Simulation summary

At the r2SCAN+rVV10 level, a film of Ir(100) (Fm-3m) on BaSnO3(100) (Pm-3m), coincidence cell 2 (remark: this method failed a lab check: work of separation) shows a work of separation of 2.32 J m-2. According to r2SCAN+rVV10, a film of Ti(0001) (P6_3/mmc) on CaWO4(112) (I4_1/a), coincidence cell 3 has a shortest nearest-neighbor distance across the interface of 1.93 Å and an interfacial dipole of 1.01 eV. At the r2SCAN+rVV10 level, a film of NaBr(100) (Fm-3m) on NdSe2(100) (P2_1/c) shows a work of separation of 0.649 J m-2, a shortest nearest-neighbor distance across the interface of 2.81 Å and an interfacial dipole of -1.47 eV. According to r2SCAN+rVV10, single-layer WSSe (S side down)/TiC(100) has a work per unit area to rigidly separate the interface of 0.440 J m-2, an interfacial spacing of 3.11 Å, a contact work function of 4.67 eV and a ΔE_vac on adding the sheet of -0.742 eV. At the r2SCAN+rVV10 level, a film of CaS(100) (Fm-3m) on Te(10-10) (P3_121) shows a work of separation of 0.304 J m-2, a shortest nearest-neighbor distance across the interface of 3.16 Å and an interfacial dipole of -0.288 eV. At the r²SCAN level, Ta2TiGeCN in P6_3mc, #186 shows a modulus of elasticity in shear of 115 GPa and a tensile modulus of 296 GPa. According to r²SCAN, Ga2Mo4N in P4/mmm, #123 has an enthalpy of formation of -0.01 eV atom⁻¹. At the r²SCAN level, Be3Ta2Ge in P6_3/mmc, #194 shows a bulk modulus of 189 GPa. According to r2SCAN+rVV10 with HSE06 band edges, P63/mmc SrIn2P2(0001) on P-3m1 La2O3(0001) has a valence band offset ΔEv (positive if lower in La2O3) of 2.47 eV and a conduction band offset ΔEc (positive if lower in La2O3) of -1.81 eV. According to r²SCAN, YLuO3 in P6_3/mmc, #194 has a V/N of 14.6 A^3/atom. According to r2SCAN+rVV10 with HSE06 band edges, single-layer SnSe/NiAl(110) (remark: this method failed a lab check: a barrier's change between two contacts, against spectra) has an electron Schottky barrier of 0.804 eV and a hole Schottky barrier of 0.741 eV. At the r2SCAN+rVV10 level, a film of Sc5Si3(0001) (P6_3/mcm) on La2O3(0001) (P-3m1) (remark: this method failed a lab check: work of separation) shows a work of separation of 1.50 J m-2. At the r2SCAN+rVV10 level, I41/a BaWO4(101) on P63/m Si3N4(11-20) shows a work of separation of 2.12 J m-2, a shortest nearest-neighbor distance across the interface of 1.65 Å and an interfacial dipole of -2.98 eV. At the r2SCAN+rVV10 level, Fm-3m NbN(100) on Fm-3m LiBr(100) shows a shortest nearest-neighbor distance across the interface of 2.12 Å and an interfacial dipole of -0.00196 eV. At the r2SCAN+rVV10 level, Ni(001) on top of rutile-structured TiO2(110) shows an interfacial separation of 1.37 Å. According to r2SCAN+rVV10, a film of Al(100) (Fm-3m) on GaP(100) (F-43m), coincidence cell 3 has a shortest nearest-neighbor distance across the interface of 2.49 Å and an interfacial dipole of -1.38 eV. At the r2SCAN+rVV10 with HSE06 band edges level, Al2O3(01-12) (R-3c) with a SrF2(111) (Fm-3m) overlayer, coincidence cell 2 shows a valence band offset ΔEv (positive if lower in Al2O3) of -2.82 eV and a conduction band offset ΔEc (positive if lower in Al2O3) of -1.94 eV. According to r2SCAN+rVV10 with HSE06 band edges, the Bi(01-12) (R-3m)/AlN(11-20) (P6_3mc) interface, coincidence cell 2 (remark: this method failed a lab check: a barrier's change between two metals on one substrate) has an electron Schottky barrier of 2.96 eV and a hole Schottky barrier of 2.68 eV. At the r2SCAN+rVV10 level, Fm-3m BaO(100) on P21/c LaTaO4(100) shows a work of separation of 1.21 J m-2, a shortest nearest-neighbor distance across the interface of 2.31 Å and an interfacial dipole of -1.64 eV. According to r2SCAN+rVV10, a film of Ag(110) (Fm-3m) on PtCoO2(01-12) (R-3m), coincidence cell 2 has a work of separation of 1.66 J m-2, a shortest nearest-neighbor distance across the interface of 2.50 Å and a contact potential of -0.829 eV. According to HSE06, Al3InN4 in I-42m, #121 has a calculated Eg^dir of 3.80 eV. According to r²SCAN, D022 NbAl3 in I4/mmm has a volumetric mass density of 4.58 g cm⁻³, a ΔE vs. competing phases of -79 meV atom⁻¹, a cohesive energy (E_coh) of 4.78 eV atom⁻¹ and a total DOS at the Fermi energy of 0.13 per eV per atom. In the lab, NbAl3 (DO22, I4/mmm) shows a density of 4.5 g/cm³ (approximate). According to r2SCAN+rVV10, a film of PdAs2(110) (Pa-3) on BaSnO3(110) (Pm-3m), coincidence cell 2 (remark: this method failed a lab check: work of separation) has a work of separation of 1.39 J m-2. At the r2SCAN+rVV10 level, Im-3m W(100) on Cmcm TaB(010) shows a work of separation of 9.23 J m-2, a shortest nearest-neighbor distance across the interface of 2.46 Å and a contact potential of -0.193 eV.